{"compound": "tetragonal Ca8AgAu3", "space_group": "No. 89", "method": "r²SCAN", "cell volume per atom [Å³ per atom]": 29.8}